Calculated properties

According to DFT (r2SCAN), RhAsS in Pmn21 has a field gradient Vzz (Rh) of 1.82 ×10²¹ V/m², a field gradient's asymmetry (Rh) of 0.54, a field gradient Vzz (As) of 24.3 ×10²¹ V/m², a field gradient's asymmetry (As) of 0.10, a quadrupole coupling size (As) of 183 MHz and a highest NQR line (As) of 91.6 MHz.

At the r2SCAN+rVV10 level, C15H21BrO in P21 shows a field gradient Vzz (O) of -17.9 ×10²¹ V/m², a field gradient's asymmetry (O) of 0.31, a quadrupole coupling size (O) of 11.1 MHz, a highest NQR line (O) of 3.26 MHz, a field gradient Vzz (Br) of 66.2 ×10²¹ V/m² and a field gradient's asymmetry (Br) of 0.01.

At the r2SCAN+rVV10 level, TlCaCdBr5 in C2/c shows a field gradient Vzz (Cd) of -4.09 ×10²¹ V/m² and a field gradient's asymmetry (Cd) of 0.36.

At the DFT (r2SCAN) level, NiCu5Zn6 in Immm shows a field gradient Vzz (Ni) of -0.34 ×10²¹ V/m², a field gradient's asymmetry (Ni) of 0.20, a quadrupole coupling size (Ni) of 1.32 MHz and a highest NQR line (Ni) of 0.663 MHz.

According to DFT (r2SCAN), Tl2CdCl2F2 in I4/mmm has a field gradient Vzz (Tl) of 4.07 ×10²¹ V/m², a field gradient's asymmetry (Tl) of 0.00, a field gradient Vzz (Cd) of -1.47 ×10²¹ V/m², a field gradient's asymmetry (Cd) of 0.00, a field gradient Vzz (Cl) of 6.11 ×10²¹ V/m² and a field gradient's asymmetry (Cl) of 0.00.

According to r2SCAN+rVV10, C9H23N3Si in P-1 has a field gradient Vzz (Si) of 0.85 ×10²¹ V/m² and a field gradient's asymmetry (Si) of 0.32.

According to r2SCAN+rVV10, C10H10AgClN4O4S in P21212 has a field gradient Vzz (Cl) of -0.165 ×10²¹ V/m², a field gradient's asymmetry (Cl) of 0.69, a quadrupole coupling size (Cl) of 0.326 MHz and a highest NQR line (Cl) of 0.175 MHz.

According to DFT (r2SCAN), SrAu2GaGe in P4/nmm has a field gradient Vzz (Sr) of 1.42 ×10²¹ V/m², a field gradient's asymmetry (Sr) of 0.00, a quadrupole coupling size (Sr) of 10.5 MHz, a highest NQR line (Sr) of 1.75 MHz, a field gradient Vzz (Ga) of -2.11 ×10²¹ V/m² and a field gradient's asymmetry (Ga) of 0.00.